When an O atom (bonded to 4 In; 3.24 Å from the defect) at an O vacancy holding two H (charge 0; as two H on metals; the missing O was bonded to 3 In and 1 Ga; nearest metals Ga at 1.8 Å, In at 2.3 Å, In at 2.4 Å, In at 2.5 Å and In at 3.6 Å) in amorphous In-Ga-Zn oxide (In:Ga:Zn = 10:1:1) is calculated with LAK on r2SCAN geometries (remark: such values missed their lab check; a learned potential made the glass; includes a lasting rearrangement of the glass; the sign means little, as η is near 1), the quadrupole coupling C_Q of ¹⁷O is -2.52 MHz.